Simulation summary

crystal & symmetry & case & method & result \\
\hline
Ca2ZnO3 & Cmc21 & - & r2SCAN & formation energy -2.59 eV per atom \\
BaCaFe4O8 & P-31m & T/K = 300 & r²SCAN+U & lattice thermal conductivity (a) 2.6 W/(m K); lattice thermal conductivity (b) 2.6 W/(m K); lattice thermal conductivity (c) 2.7 W/(m K) \\